DFT results

compound  system  theory  remark  result
gas-phase ligand substitution of Ir(CH2CHCH2)(CO)3 with SiH3N(CH3)2, giving Ir(N(CH3)2)(CO)3 and releasing SiH3CH2CHCH2  -  r2SCAN-D4//ωB97X-D3(BJ)  not checked against measurements  heat of reaction ΔH at 298 K 71.6 kJ mol⁻¹
bilayer of MoSiGeN4 (N-Si-N-Mo-N-Ge-N from the bottom) on MoSiGeN4 (N-Ge-N-Mo-N-Si-N from the bottom) with its upper layer shifted 1/6 of the cell's long diagonal from AbBcBbA AbBcBbA stacking  sites lettered from the bottom, anions in capitals, AbBcBbA BcCaCcB is at 1/3  r2SCAN+rVV10  not checked against measurements  ΔE relative to AbBcBbA BcCaCcB stacking 42.28 meV per unit cell; spacing of the atomic planes bounding the van der Waals gap 3.282 Å; change in electrostatic potential from the bottom vacuum to the top vacuum 28.8 mV